First-principles data

Within rev-vdW-DF2, solid Zn4(C5H9O2)4(Et)4 (C5H9O2 has SMILES [O-]CC1CCCO1) (molecular crystal, space group I41/a, 2 formula units per primitive cell) is found to have a calculated density of 1.534 g/cm³, a lattice constant a of 17.240 Å, a lattice constant c of 11.396 Å and a lowest optical phonon frequency at Γ of 15 1/cm.
polar orthorhombic (Pca21) HfO₂ with Pr on 18.8% of the cation sites and compensating vacancies on 4.69% of the O sites (stress-free, one quasi-random Hf26Pr6O61 cell) was studied in r²SCAN+rVV10 (remark: the polar phase is strongly distorted), where its calculated density equals 9.601 g/cm³ and its effective polar phonon frequency equals 277 1/cm.
Antisite disorder in Ru₂Al₃ in I4/mmm (long-range order parameter 0.50, where 1 is ordered and 0 random, begun with parallel moments) was studied in PBEsol (remark: a cell changed shape, which a film might not allow; relaxed without spin), where its theoretical density equals 6.73 g/cm³ and its relative volume difference from the pristine crystal with the same number of sites (uncertain by 0.5 percentage points or more) equals 3.6 %.
Within r²SCAN+rVV10, polar orthorhombic (Pca21) HfO₂ with Ho on 18.8% of the cation sites and compensating vacancies on 4.69% of the O sites (stress-free, one quasi-random Hf26Ho6O61 cell) (remark: the polar phase is strongly distorted) is found to have a calculated density of 10.095 g/cm³ and an effective polar phonon frequency of 266 1/cm.
Within r²SCAN+rVV10, monoclinic ZrO₂ (P21/c) alloyed with Ga and V at 9.38% and 9.38% of the metal sites, respectively (stress-free, one quasi-random Zr26Ga3V3O64 cell) is found to have a calculated density of 5.651 g/cm³ and an effective polar phonon frequency of 331 1/cm.
Within PBEsol, Ru₃₅W₆₅ in amorphous form (melt-quenched) (remark: one sample is partly crystalline; a learned potential made the glass) is found to have a mass per unit volume of 17.0 g/cm³.
Within rev-vdW-DF2, solid Co(C10H16BN4)2 (C10H16BN4 has SMILES Cc1cc(C)n([BH2-]n2nc(C)cc2C)n1) (molecular crystal, space group P21/c, 4 formula units per primitive cell) is found to have a calculated density of 1.373 g/cm³ and a unique-axis length of 13.837 Å.
Randomly placed Sb atoms on Al sites in Al₃Sc (scandium trialuminide) in Pm-3m (12.0 per 100 lattice sites, or 16% of the Al sites) was studied in PBEsol, where its theoretical density equals 3.93 g/cm³ and its relative volume difference from the pristine crystal with the same number of sites (uncertain by 0.5 percentage points or more) equals 7.0 %.